DFT results

When Mo_4 cluster on 1L-WS$_{2}$ (lowest-lying isomer found, unreacted with the support) is calculated with DFT-PBEsol (remark: the same calculation in r2SCAN+rVV10 missed its lab check), the E$_{b}$ = [n E$_{adatom}$/slab − E$_{cluster}$/slab − (n − 1) E$_{slab}$]/n is 2.48 eV, the adatom detachment energy (one atom, final state an isolated adatom) is 3.94 eV, the ΔE per atom relative to bulk metal is 3.13 eV, the E$_{bind}$ per atom, free-atom reference (positive = stable) is 3.98 eV and the splitting energy into 2-atom + 2-atom adsorbed clusters is 4.10 eV.

We ran DFT-PBEsol on a cluster of 6 Au atoms on Si(111) with each top Si atom bonded to one CH$_{3}$ (lowest-lying isomer found, unreacted with the support) (remark: the same calculation in r2SCAN+rVV10 missed its lab check; may include a change of the surface itself) and found that its E$_{b}$ = [n E$_{adatom}$/slab − E$_{cluster}$/slab − (n − 1) E$_{slab}$]/n is 1.83 eV.

When Ta_5 cluster on the clean α-Al$_{2}$O$_{3}$(0001) surface (lowest-lying isomer found, unreacted with the support) is calculated with DFT-PBEsol (remark: the same calculation in r2SCAN+rVV10 missed its lab check), the E$_{b}$ = [n E$_{adatom}$/slab − E$_{cluster}$/slab − (n − 1) E$_{slab}$]/n is 2.45 eV, the adatom detachment energy (one atom, final state an isolated adatom) is 3.37 eV, the ΔE per atom relative to bulk metal is 2.42 eV, the E$_{bind}$ per atom, free-atom reference (positive = stable) is 6.51 eV and the splitting energy into 3-atom + 2-atom adsorbed clusters is 4.39 eV.

When a 3-atom Zn cluster on bare monoclinic HfO2(-111) (lowest form found, unreacted with the surface) is calculated with r2SCAN+rVV10 (remark: this method missed its lab check), the E$_{b}$ = [n E$_{adatom}$/slab − E$_{cluster}$/slab − (n − 1) E$_{slab}$]/n is 0.24 eV, the adatom detachment energy (one atom, final state an isolated adatom) is 0.60 eV, the ΔE per atom relative to bulk metal is 0.91 eV and the E$_{bind}$ per atom, free-atom reference (positive = stable) is 0.78 eV.

When Sb_2 on clean AlN(10$\bar{1}$0) (lowest-lying isomer found, unreacted with the support) is calculated with DFT-PBEsol (remark: the same calculation in r2SCAN+rVV10 missed its lab check), the E$_{b}$ = [n E$_{adatom}$/slab − E$_{cluster}$/slab − (n − 1) E$_{slab}$]/n is 0.84 eV, the adatom detachment energy (one atom, final state an isolated adatom) is 1.69 eV and the E$_{bind}$ per atom, free-atom reference (positive = stable) is 3.28 eV.

We ran r2SCAN+rVV10 on Al_3 on NH-terminated TiN(111), NH filling every site of the next N layer (lowest-lying isomer found, unreacted with the support) (remark: this method missed its lab check; an idealized termination) and found that its E$_{b}$ = [n E$_{adatom}$/slab − E$_{cluster}$/slab − (n − 1) E$_{slab}$]/n is -0.27 eV, its adatom detachment energy (one atom, final state an isolated adatom) is -0.48 eV, its ΔE per atom relative to bulk metal is 0.45 eV and its E$_{bind}$ per atom, free-atom reference (positive = stable) is 3.29 eV.

When W_3 on low-temperature (α) cristobalite SiO$_{2}$(101), 4.9 Cl·nm⁻² (lowest-lying isomer found, unreacted with the support) is calculated with r2SCAN+rVV10 (remark: this method missed its lab check; rests on an intact structure that is metastable against reacting with the surface), the E$_{b}$ = [n E$_{adatom}$/slab − E$_{cluster}$/slab − (n − 1) E$_{slab}$]/n is 2.69 eV, the adatom detachment energy (one atom, final state an isolated adatom) is 4.28 eV, the ΔE per atom relative to bulk metal is 5.33 eV and the E$_{bind}$ per atom, free-atom reference (positive = stable) is 3.02 eV.

When Ag_3/h-BN monolayer (lowest-lying isomer found, unreacted with the support) is calculated with r2SCAN+rVV10 (remark: this method missed its lab check), the E$_{b}$ = [n E$_{adatom}$/slab − E$_{cluster}$/slab − (n − 1) E$_{slab}$]/n is 0.93 eV, the adatom detachment energy (one atom, final state an isolated adatom) is 1.01 eV, the ΔE per atom relative to bulk metal is 1.95 eV and the E$_{bind}$ per atom, free-atom reference (positive = stable) is 1.22 eV.

We ran r2SCAN+rVV10 on Ta_3 cluster adsorbed on Co(0001) (lowest-lying isomer found, unreacted with the support) (remark: this method missed its lab check) and found that its E$_{b}$ = [n E$_{adatom}$/slab − E$_{cluster}$/slab − (n − 1) E$_{slab}$]/n is 0.28 eV, its adatom detachment energy (one atom, final state an isolated adatom) is 0.90 eV, its ΔE per atom relative to bulk metal is 1.46 eV and its E$_{bind}$ per atom, free-atom reference (positive = stable) is 6.85 eV.

When a 3-atom W cluster on W(110), with half a layer of O in threefold hollows (2×1) (lowest form found, including any reaction with the surface) is calculated with RPBE (remark: the same calculation in r2SCAN+rVV10 missed its lab check; it reacts with the surface, and a lower structure may well be missing), the E$_{b}$ = [n E$_{adatom}$/slab − E$_{cluster}$/slab − (n − 1) E$_{slab}$]/n is 1.32 eV, the ΔE per atom relative to bulk metal is 0.88 eV and the E$_{bind}$ per atom, free-atom reference (positive = stable) is 6.78 eV.

We ran RPBE on 2-atom Ni nanocluster on adsorbate-free beta-Mo$_{2}$N(001) (lowest-lying isomer found, unreacted with the support) (remark: the same calculation in r2SCAN+rVV10 missed its lab check) and found that its E$_{b}$ = [n E$_{adatom}$/slab − E$_{cluster}$/slab − (n − 1) E$_{slab}$]/n is -0.15 eV, its adatom detachment energy (one atom, final state an isolated adatom) is -0.30 eV, its ΔE per atom relative to bulk metal is 0.76 eV and its E$_{bind}$ per atom, free-atom reference (positive = stable) is 3.37 eV.

When a 2-atom In cluster on bare ZrN(100) (lowest form found, unreacted with the surface) is calculated with DFT-PBEsol (remark: the same calculation in r2SCAN+rVV10 missed its lab check), the E$_{b}$ = [n E$_{adatom}$/slab − E$_{cluster}$/slab − (n − 1) E$_{slab}$]/n is 0.32 eV, the adatom detachment energy (one atom, final state an isolated adatom) is 0.65 eV and the E$_{bind}$ per atom, free-atom reference (positive = stable) is 2.69 eV.

When Ag_2 on clean InP(110) (lowest-lying isomer found, unreacted with the support) is calculated with HSE06+D3(BJ)//r2SCAN+rVV10 (remark: the same calculation in r2SCAN+rVV10 missed its lab check), the E$_{b}$ = [n E$_{adatom}$/slab − E$_{cluster}$/slab − (n − 1) E$_{slab}$]/n is 0.57 eV, the adatom detachment energy (one atom, final state an isolated adatom) is 1.14 eV and the E$_{bind}$ per atom, free-atom reference (positive = stable) is 2.35 eV.

When a 6-atom Ru cluster on bare α-MoO3(010) (lowest form found, unreacted with the surface) is calculated with rev-vdW-DF2 (remark: the same calculation in r2SCAN+rVV10 missed its lab check), the E$_{b}$ = [n E$_{adatom}$/slab − E$_{cluster}$/slab − (n − 1) E$_{slab}$]/n is 0.95 eV, the ΔE per atom relative to bulk metal is 2.02 eV, the E$_{bind}$ per atom, free-atom reference (positive = stable) is 5.14 eV, the splitting energy into 4-atom + 2-atom adsorbed clusters is 0.53 eV and the splitting energy into 3-atom + 3-atom adsorbed clusters is 1.05 eV.

We ran DFT-PBEsol on Ir_4/graphene (lowest-lying isomer found, unreacted with the support) (remark: the same calculation in r2SCAN+rVV10 missed its lab check) and found that its E$_{b}$ = [n E$_{adatom}$/slab − E$_{cluster}$/slab − (n − 1) E$_{slab}$]/n is 2.71 eV, its adatom detachment energy (one atom, final state an isolated adatom) is 4.03 eV, its ΔE per atom relative to bulk metal is 3.85 eV, its E$_{bind}$ per atom, free-atom reference (positive = stable) is 4.52 eV and its splitting energy into 2-atom + 2-atom adsorbed clusters is 3.81 eV.

When a 3-atom Pd cluster on Cu(111) (lowest form found, unreacted with the surface) is calculated with r2SCAN+rVV10 (remark: this method missed its lab check), the E$_{b}$ = [n E$_{adatom}$/slab − E$_{cluster}$/slab − (n − 1) E$_{slab}$]/n is 0.30 eV, the adatom detachment energy (one atom, final state an isolated adatom) is 0.55 eV and the E$_{bind}$ per atom, free-atom reference (positive = stable) is 3.85 eV.

When a 3-atom Ta cluster on Ru(0001), with a quarter layer of O in hcp hollows (2×2) (lowest form found, including any reaction with the surface) is calculated with DFT-PBEsol (remark: the same calculation in r2SCAN+rVV10 missed its lab check; it reacts with the surface, and a lower structure may well be missing), the E$_{b}$ = [n E$_{adatom}$/slab − E$_{cluster}$/slab − (n − 1) E$_{slab}$]/n is 1.32 eV, the ΔE per atom relative to bulk metal is -1.50 eV and the E$_{bind}$ per atom, free-atom reference (positive = stable) is 10.43 eV.

When a cluster of 6 Ag atoms on the clean W termination of WC(0001) (lowest-lying isomer found, unreacted with the support) is calculated with RPBE (remark: the same calculation in r2SCAN+rVV10 missed its lab check; a larger cell may hold a lower, longer shape), the E$_{b}$ = [n E$_{adatom}$/slab − E$_{cluster}$/slab − (n − 1) E$_{slab}$]/n is -0.01 eV, the adatom detachment energy (one atom, final state an isolated adatom) is 0.01 eV, the ΔE per atom relative to bulk metal is -0.15 eV, the E$_{bind}$ per atom, free-atom reference (positive = stable) is 2.17 eV, the splitting energy into 4-atom + 2-atom adsorbed clusters is 0.19 eV and the splitting energy into 3-atom + 3-atom adsorbed clusters is 0.15 eV.

We ran HSE06+D3(BJ)//r2SCAN+rVV10 on Sb_6 on clean GaN(10$\bar{1}$0) (lowest-lying isomer found, unreacted with the support) (remark: the same calculation in r2SCAN+rVV10 missed its lab check; a larger cell may hold a lower, longer shape) and found that its E$_{b}$ = [n E$_{adatom}$/slab − E$_{cluster}$/slab − (n − 1) E$_{slab}$]/n is 1.01 eV, its E$_{bind}$ per atom, free-atom reference (positive = stable) is 3.52 eV and its splitting energy into 4-atom + 2-atom adsorbed clusters is 0.37 eV.

When a 2-atom Mo cluster on monolayer 1T-SnS2 (lowest form found, unreacted with the surface) is calculated with r2SCAN+rVV10 (remark: this method missed its lab check; rests on an intact structure that is metastable against reacting with the surface; the flat form isn't level), the E$_{b}$ = [n E$_{adatom}$/slab − E$_{cluster}$/slab − (n − 1) E$_{slab}$]/n is -0.54 eV, the adatom detachment energy (one atom, final state an isolated adatom) is -1.08 eV, the ΔE per atom relative to bulk metal is 2.75 eV and the E$_{bind}$ per atom, free-atom reference (positive = stable) is 3.23 eV.

When Pd_2 on clean tetragonal W$_{2}$N(001) (β-Mo$_{2}$N structure) (lowest-lying isomer found, unreacted with the support) is calculated with DFT-PBEsol (remark: the same calculation in r2SCAN+rVV10 missed its lab check; rests on an intact structure that is metastable against reacting with the surface; the flat form may be barely stable, or a saddle; the surface is metastable, as it has a lower form), the E$_{b}$ = [n E$_{adatom}$/slab − E$_{cluster}$/slab − (n − 1) E$_{slab}$]/n is -0.68 eV, the adatom detachment energy (one atom, final state an isolated adatom) is -1.36 eV, the ΔE per atom relative to bulk metal is 0.28 eV and the E$_{bind}$ per atom, free-atom reference (positive = stable) is 4.16 eV.

When a 4-atom W nanocluster on β-Si$_{3}$N$_{4}$(10$\bar{1}$0) whose surface holds 4.5 NH$_{2}$ and 4.5 NH per nm² (lowest-lying isomer found, unreacted with the support) is calculated with r2SCAN+rVV10 (remark: this method missed its lab check; may include a change of the surface itself; rests on an intact structure that is metastable against reacting with the surface), the E$_{b}$ = [n E$_{adatom}$/slab − E$_{cluster}$/slab − (n − 1) E$_{slab}$]/n is 3.31 eV and the adatom detachment energy (one atom, final state an isolated adatom) is 4.89 eV.

When a 2-atom Nb cluster on monolayer WSe2 (lowest form found, unreacted with the surface) is calculated with DFT-PBEsol (remark: the same calculation in r2SCAN+rVV10 missed its lab check), the E$_{b}$ = [n E$_{adatom}$/slab − E$_{cluster}$/slab − (n − 1) E$_{slab}$]/n is 1.33 eV, the adatom detachment energy (one atom, final state an isolated adatom) is 2.66 eV and the ΔE per atom relative to bulk metal is 4.13 eV.

When Co_4 cluster adsorbed on Ti(0001) (lowest-lying isomer found, unreacted with the support) is calculated with RPBE (remark: the same calculation in r2SCAN+rVV10 missed its lab check; the slab's magnetism may be an artefact; its magnetic state differs between methods), the E$_{b}$ = [n E$_{adatom}$/slab − E$_{cluster}$/slab − (n − 1) E$_{slab}$]/n is 0.07 eV, the adatom detachment energy (one atom, final state an isolated adatom) is 0.14 eV, the ΔE per atom relative to bulk metal is -0.04 eV, the E$_{bind}$ per atom, free-atom reference (positive = stable) is 4.40 eV and the splitting energy into 2-atom + 2-atom adsorbed clusters is 0.24 eV.